At the PBEsol level, ordered BaMo0.5W0.5O3 (space group Fm-3m, No. 225) (remark: doubtful) shows an energy of mixing ΔE_mix (reference states: BaMoO3 and BaWO3, both in space group Pm-3m) of -15.40 meV/atom. According to HISS, the (10-10) surface of GaAg2PdY4 (space group R-3m, No. 166) (7.2 Å slab) has a workfunction of 3.1 eV. According to optPBE-vdW, the (001) surface of InCu4Pd7 (space group P-1, No. 2) (19.8 Å slab) (remark: doubtful: it includes the strain energy of another functional's geometry) has a surface energy γ of 1.4 J/m². At the HSE06 level, a platinum-on-silver substitution (Pt(Ag)) in AgIrSc2 (space group P4/mmm, No. 123) (1 out of 8) shows a mean density of states in a window of roughly ±0.4 eV centred on EF of 0.433 states/eV per atom. According to optB88-vdW, a cadmium-on-niobium substitution (Cd(Nb)) (site 2 of 2) in monoclinic NbTe2 (space group C2/m, No. 12) (1 out of 9) has a mean density of states in a window of roughly ±0.4 eV centred on EF of 0.555 states/eV per atom. According to HSE06, Sn substituting for Nb (12-fold site) in Nb5Se4 (space group I4/m) (1 in 15) has a substitution energy of 2.3 eV. At the MACE-MPA-0 (machine-learned potential) level, Ir7CoRu4 (space group C2, No. 5) shows a highest zone-center phonon frequency of the computed cell of 194.3 1/cm and an energy of mixing ΔE_mix (reference states: RuCo2 and RuIr2, both in space group Immm) of -1.283 meV/atom. At the PBEsol level, a gallium-on-zinc substitution (Ga(Zn)) (site 4 of 5) in ordered Mg0.125Hg0.25Zn0.625S (space group P3m1, No. 156) (1 out of 15) shows a substitution energy of 1.1 eV. According to optB88-vdW, the (110) surface of Cs2SeCl6 (space group Fm-3m, No. 225) (7.3 Å slab) has an EA of 3.7 eV. According to PET-OMAD-S (machine-learned potential), S substituting for As in InGa5P4As2 (space group C222) (1 in 4) has a substitution energy of -0.4 eV. According to MS0, Zn2Au2Pd (space group R-3m, No. 166) (remark: doubtful: it includes the strain energy of another functional's geometry) has a formation enthalpy of -0.3 eV/atom. According to PBEsol, a neutral vacancy on the calcium sublattice (V(Ca)) in Nb3TaCa3N8 (space group R-3m, No. 166) (30 atoms per supercell, pure elements as reference) has an E_f of 3.3 eV. At the PBEsol level, the (100) surface of Ni7TaAs2 (space group I4/mmm, No. 139) (3.7 Å slab) shows a workfunction of 4.6 eV. According to r2SCAN+rVV10, a nitrogen-on-phosphorus substitution (N(P)) in CsPO2H2 (space group Pnma, No. 62) (1 out of 8) has a substitution energy of 5.1 eV. According to r2SCAN, the (100) surface of InAgTi (space group C2/m, No. 12) (14.3 Å slab) has a workfunction of 4.1 eV. According to vdW-DF-cx, a rhodium-on-copper substitution (Rh(Cu)) in delafossite CuYO2 (space group R-3m, No. 166) (Rh doping level: 14.3%) (remark: doubtful: differences from other cells or methods may come from unequal k-meshes, smearings or other settings) has a largest local magnetic moment (spin contribution) of 1.491 Bohr magnetons. According to PBEsol, the neutral argon interstitial (Ar(i)) in Zr3MgC2 (space group P6_3/mmc, No. 194) (36 atoms per supercell, pure elements as reference) has an E_f of 3.1 eV. According to PBEsol, the (10-10) surface of delafossite AgAlO2 (space group R-3m) (5.0 Å film) has a surface energy γ of 1.6 J/m². At the LAK level, rock-salt HfN (space group Fm-3m, No. 225) shows a mean density of states in a window of roughly ±0.4 eV centred on EF of 0.291 states/eV per atom. According to rev-vdW-DF2, a sheet of CdCl2-type CdBr2 (space group R-3m) (2 layers) has an E_vac − E_VBM of 7.4 eV. At the HSE06 level, the (001) surface of AgBS2 (space group C2/c, No. 15) (4.6 Å slab) shows a computed electronic band gap of 3.8 eV. According to r2SCAN, the (110) surface of MoV2Ti (space group Fm-3m, No. 225) (6.5 Å slab) has a nearest-neighbor distance averaged over all atoms of 2.575 Å, a distance between the top and bottom atomic planes of the slab of 4.516 Å and a minimum atomic pair distance r_min of 2.541 Å. At the PBEsol level, a nitrogen-on-oxygen substitution (N(O)) (next to 4 Gd) in pyrochlore Ti2Gd2O7 (1 out of 28) shows a net spin magnetization integrated over the cell of 55 Bohr magnetons and a largest local magnetic moment (spin contribution) of 6.824 Bohr magnetons. At the PET-OMat-S (machine-learned potential) level, Al2Co3Ti5 (space group P4/mmm, No. 123) shows a formation enthalpy of -0.4 eV/atom. According to r2SCAN+D3(BJ)-ATM, the neutral hydrogen interstitial (H(i)) in Sn9Y2Mg (space group P4/mmm, No. 123) (24 atoms per supercell, pure elements as reference) has an E_f of 0.7 eV. At the r2SCAN+rVV10 level, Ni2Ti (space group P6_3/mmc, No. 194) shows a formation enthalpy of -0.3 eV/atom. According to mBJ, a zinc-on-indium substitution (Zn(In)) in InAgSiSe4 (space group I-4, No. 82) (1 out of 5) has a computed widest gap in the density of states around EF of 2.102 eV and a computed energy separation between the highest filled and lowest empty states of 0.000 eV. According to r2SCAN, the (100) surface of Al2MgGeN4 (space group I-42m, No. 121) (9.0 Å slab) has a nearest-neighbor distance averaged over all atoms of 1.846 Å, a distance between the top and bottom atomic planes of the slab of 8.830 Å and a minimum atomic pair distance r_min of 1.747 Å. At the LDA level, the (11-20) surface of ordered AlAs0.5Sb0.5 (space group P3m1, No. 156) (8.3 Å slab) (remark: doubtful: it includes the strain energy of another functional's geometry) shows a surface energy γ of 0.6 J/m². According to MS0, Zr2S3 (space group P-31c, No. 163) has a mean density of states in a window of roughly ±0.4 eV centred on EF of 0.403 states/eV per atom. According to vdW-DF3-opt1, Zn5Pd6Mg (space group Cmmm, No. 65) (remark: doubtful: it includes the strain energy of another functional's geometry) has a formation enthalpy of -0.6 eV/atom. At the HSE06 level, Cu3Ti3S8 (space group R-3m, No. 166) shows a computed electronic band gap of 0.0 eV.